Simulation summary

amorphous oxide of In and Ga in the atomic ratio 1:2, O atom (bonded to 2 In and 1 Ga; 3.54 Å from the defect) at interstitial H (charge -1; as a hydroxyl; nearest metals In at 2.4 Å, In at 2.7 Å, In at 2.7 Å, In at 2.8 Å and In at 3.0 Å)
functional: r2SCAN
remark: such values missed their lab check; a learned potential made the glass; it may ionize in a larger cell; metals trap two of the electrons, and in HSE06 such forms are almost never as stable as charge +1; includes a lasting rearrangement of the glass
quadrupole coupling C_Q of ¹⁷O: -5.46 MHz
field-gradient asymmetry η: 0.75

InGaZnO₄ (amorphous, quench rate = 270 K/ps), O atom (bonded to 2 In and 2 Zn; 3.76 Å from the defect) at an O vacancy holding two H (charge +2; as one H on metal and a hydroxyl; the missing O was bonded to 1 In, 1 Ga and 2 Zn; nearest metals Ga at 1.8 Å, In at 2.1 Å, Zn at 2.4 Å, Zn at 2.5 Å and In at 3.5 Å)
functional: r2SCAN
remark: such values missed their lab check; a learned potential made the glass
quadrupole coupling C_Q of ¹⁷O: 3.40 MHz
field-gradient asymmetry η: 0.61

am-In₂O₃, O atom (bonded to 3 In at 2.03 to 2.13 Å) (the 2nd highest in coupling of 3 such), defect-free, quenched sample 4
functional: HSE06 on r²SCAN geometries
remark: such values missed their lab check; a learned potential made the glass
quadrupole coupling C_Q of ¹⁷O: 5.34 MHz

amorphous InGaZnO_x (In/Ga/Zn molar ratio 2/3/1), O atom (bonded to 2 Ga and 1 Zn at 1.85 to 1.97 Å), defect-free, quenched sample 1
functional: LAK on r²SCAN geometries
remark: such values missed their lab check; a learned potential made the glass
quadrupole coupling C_Q of ¹⁷O: 5.14 MHz

amorphous InGaZnO_x (In/Ga/Zn molar ratio 1/3/6), O atom (bonded to 2 Ga and 1 Zn at 1.84 to 1.92 Å), defect-free, quenched sample 4
functional: r²SCAN with semicore states
remark: such values missed their lab check; a learned potential made the glass; the sign means little, as η is near 1
quadrupole coupling C_Q of ¹⁷O: 4.55 MHz

am-Ga₂O₃, O atom (bonded to 3 Ga; 3.12 Å from the defect) at interstitial H (charge -1; as H on metal; nearest metals Ga at 1.5 Å, Ga at 3.0 Å, Ga at 3.1 Å, Ga at 3.1 Å and Ga at 3.2 Å)
functional: r2SCAN
remark: such values missed their lab check; a learned potential made the glass; usually not the lowest form at this charge
quadrupole coupling C_Q of ¹⁷O: 5.76 MHz
field-gradient asymmetry η: 0.51

amorphous InGaZnO_x (In/Ga/Zn molar ratio 1/2/1), O atom (bonded to 3 In and 1 Ga; to 2 In and 1 Ga without the defect; 2.58 Å from the defect) at interstitial H (charge -1; as H on metal; nearest metals In at 1.8 Å, In at 2.6 Å, In at 3.2 Å, In at 3.4 Å and Ga at 3.4 Å)
functional: HSE06 on r²SCAN geometries
remark: such values missed their lab check; a learned potential made the glass; usually not the lowest form at this charge
quadrupole coupling C_Q of ¹⁷O: 2.90 MHz

amorphous InGaZnO_x (In/Ga/Zn molar ratio 1/3/2), O atom (bonded to 1 In, 2 Ga and 1 Zn; 2.60 Å from the defect) at an O vacancy (charge +2; the missing O was bonded to 1 In, 1 Ga and 1 Zn; nearest metals Zn at 1.7 Å, Ga at 2.0 Å, In at 2.3 Å, Ga at 2.6 Å and Ga at 2.8 Å)
functional: LAK on r²SCAN geometries
remark: such values missed their lab check; a learned potential made the glass
quadrupole coupling C_Q of ¹⁷O: 4.72 MHz

amorphous InGaZnO_x (In/Ga/Zn molar ratio 1/1/4), O atom (bonded to 1 In and 3 Zn; 3.57 Å from the defect) at interstitial H (charge -1; as a hydroxyl; nearest metals In at 2.5 Å, Zn at 2.7 Å, Zn at 2.7 Å, Zn at 2.7 Å and Zn at 2.7 Å)
functional: r2SCAN
remark: such values missed their lab check; a learned potential made the glass; metals trap two of the electrons, and in HSE06 such forms are almost never as stable as charge +1; includes a lasting rearrangement of the glass; the sign means little, as η is near 1
quadrupole coupling C_Q of ¹⁷O: -1.21 MHz
field-gradient asymmetry η: 1

amorphous In-Ga-Zn oxide (In:Ga:Zn = 4:2:3), O atom (bonded to 2 In and 1 Zn; 2.38 Å from the defect) at interstitial H (charge -1; as H on metal; nearest metals In at 1.8 Å, In at 2.2 Å, Zn at 2.4 Å, In at 2.5 Å and In at 3.1 Å)
functional: HSE06 on r²SCAN geometries
remark: such values missed their lab check; a learned potential made the glass; usually not the lowest form at this charge
quadrupole coupling C_Q of ¹⁷O: 5.52 MHz